First-principles data

At the rev-vdW-DF2 level, the reaction Ru(EtCp)* + O* → Ru(cyclo[C(CH2CH3)CCHCHCH])* + OH* on Ru(10-15) (remark: this method missed its lab check; the barrier may be far too high, as the path may not begin at the reactant's lowest pose) shows an activation barrier from the separately adsorbed reactants of 1.58 eV.
According to optB88-vdW//rev-vdW-DF2, the reaction BF* + H* → HF* + B* on Mo(111) (remark: the same calculation in rev-vdW-DF2 missed its lab check; only an estimate, as no saddle converged) has an activation barrier from the separately adsorbed reactants of 1.61 eV.
At the RPBE//rev-vdW-DF2 level, the reaction Ir(EtCp)(chd)* + O* → Ir(EtCp)* + cyclo[CH(O)CHCH2CH2CHCH]* on Ir(211) (chd: 1,3-cyclohexadiene) (remark: the path may rise further; the barrier may be too low, as DFT didn't follow the whole path; a much lower path may exist; only an estimate, as no saddle converged) shows an activation barrier from the separately adsorbed reactants of 2.93 eV.